DFT results

Within r²SCAN+rVV10, the etch step Cl2(g) → Cl (held as an anion, near the surface but with no covalent bond to it) + Cl (on the site's neighbour Si), with the surface's Si-Si parted, and Si-H formed (the first reaction of Cl2 near the Si-Si chain bond of (*Si)(*SiH)2SiH) on Si(110), with one H on each top Si atom (1.25 nm² cell) (remark: not checked against measurements) is found to have an adsorption energy before reaction (negative if bound) of -0.20 eV.